{"compound": "rhombohedral Al6C3N2", "space_group": "R-3m", "system": "Si on the Al site (next to 1 C and 3 N), sublattice concentration 1/24", "method": "optPBE-vdW", "remark": "doubtful", "total spin magnetic moment of the cell [Bohr magnetons]": 0.127, "maximum site-projected spin moment [Bohr magnetons]": 0.003}
{"compound": "Ti2Ta", "system": "(10-11) thin film, ≈9-Å-thick layer", "method": "r2SCAN", "electron work function [eV]": 4.52}
{"compound": "tetragonal Y2TaPd9", "space_group": "P4/mmm", "system": "neutral vacant Y site, 24-site supercell, all Δμ = 0 relative to the elemental phases", "method": "HSE06", "remark": "doubtful: it includes the strain energy of another functional's geometry", "formation energy E_f [eV]": 5.55}
{"compound": "tetragonal Y3AuZn2", "space_group": "P4/mmm", "method": "r2SCAN", "DOS within ~0.4 eV of E_F [states/eV per atom]": 0.664}
{"compound": "tetragonal RuIr4", "space_group": "I4/m", "system": "(110) slab, film 8.5 angstroms in thickness", "method": "optB88-vdW", "remark": "doubtful: it includes the strain energy of another functional's geometry", "surface energy [J/m^2]": 3.45}
{"compound": "CaNi4Si2", "space_group": "P42/mnm", "method": "r2SCAN", "DOS within ~0.4 eV of E_F [states/eV per atom]": 0.542}
{"compound": "rhombohedral LiNbO3", "space_group": "R3c", "system": "Ge on the Nb site, sublattice concentration 1/8", "method": "r2SCAN", "unit cell dimension a [Å]": 5.111, "cell parameter along the c axis [Å]": 13.78, "⟨d⟩ from the doped site to its 6 NNs [Å]": 1.914, "ΔV/V (per-atom volumes) [%]": -1.787}
{"compound": "Sc2Rh4Cu2B", "space_group": "I4/mmm", "method": "r2SCAN", "unit cell dimension a [Å]": 5.719, "cell parameter along the c axis [Å]": 7.481}
{"compound": "GaAl4P4As", "space_group": "Cm", "system": "neutral P vacancy (site 1 of 4), 30-atom cell", "method": "r2SCAN", "total spin magnetic moment of the cell [Bohr magnetons]": 0.999, "maximum site-projected spin moment [Bohr magnetons]": 0.062}
{"compound": "tetragonal YbRu2Ge2", "space_group": "I4/mmm", "method": "PBEsol", "remark": "doubtful", "DOS within ~0.4 eV of E_F [states/eV per atom]": 3.159}
{"compound": "monoclinic V3CrMn", "space_group": "C2/c", "system": "Re on the Mn site, sublattice concentration 1/6", "method": "WC", "DOS within ~0.4 eV of E_F [states/eV per atom]": 0.794}
{"compound": "Sr2NiZn3Ga4", "space_group": "C222", "system": "Hg substituting for Ga (site 1 of 3), 1 in 12", "method": "r2SCAN", "DOS within ~0.4 eV of E_F [states/eV per atom]": 0.448}
{"compound": "rhombohedral SrSnHf2O6", "space_group": "R3", "system": "neutral vacant O site (next to 2 Hf), 30 atoms/cell", "method": "HSE06", "computed maximum gap around the Fermi energy [eV]": 1.725, "computed HOMO-LUMO gap [eV]": 1.725}
{"compound": "orthorhombic AuAg2", "space_group": "Fddd", "system": "Zn on the Ag site (next to 8 Ag and 4 Au), sublattice concentration 1/16", "method": "r2SCAN", "DOS within ~0.4 eV of E_F [states/eV per atom]": 0.269}
{"compound": "tetragonal LaTi2Ga4", "space_group": "I4/mmm", "system": "(100) slab, film 3.4 angstroms in thickness", "method": "PBEsol", "electron work function [eV]": 4.48}
{"compound": "hexagonal Ba2PdCuP2", "space_group": "P-6m2", "system": "neutral O interstitial defect, 24-site supercell, all Δμ = 0 relative to the elemental phases", "method": "N12", "remark": "doubtful: it includes the strain energy of another functional's geometry", "formation energy E_f [eV]": -3.02}